First-principles data

At the r2SCAN+U level, GdO5SiTi (P-1, no. 2) shows a shear modulus of 72 GPa and a Young's modulus of 185 GPa.
At the r2SCAN level, ScTaN2 (P63/mmc) shows a shear modulus of 212 GPa and a Young's modulus of 512 GPa.
According to r2SCAN+rVV10, SeSi6 (Cmcm, no. 63) has a shear modulus of 40 GPa and a Young's modulus of 98 GPa.
At the r2SCAN level, La2TiN3 (Immm) shows a shear modulus of 85 GPa and a Young's modulus of 213 GPa.
At the r2SCAN+rVV10 level, Ba38Bi16LaMoO16 (I4/mmm, no. 139) shows a shear modulus of 18 GPa and a Young's modulus of 47 GPa.
At the r2SCAN+rVV10 level, half-Heusler HfCoSb (F-43m) shows a shear modulus of 94 GPa and a Young's modulus of 235 GPa. Experiment gives HfCoSb (F-43m) a Young's modulus of 192 GPa (half-Heusler, polycrystal, PEM).
At the r2SCAN level, Co16Ge12MoNb15Si4 (I-43m, no. 217) shows a shear modulus of 110 GPa and a Young's modulus of 278 GPa.
According to r2SCAN, CaO4Zr4 (P2/m, no. 10) has a shear modulus of 72 GPa and a Young's modulus of 180 GPa.